DFT results

1. RhZn5 in Cmmm, #65: DFT-r2SCAN imaginary part of the interband dielectric function at 3 eV 18, imaginary part of the interband dielectric function at 5 eV 8.6
2. Nb5B6 in Cmmm, #65: DFT-r2SCAN imaginary part of the interband dielectric function at 3 eV 16, imaginary part of the interband dielectric function at 5 eV 14